## Ga4SbAs3 in P-43m
LDA results
energy of mixing ΔE_mix (reference states: GaSb and GaAs, both in space group F-43m): 25.00 meV per atom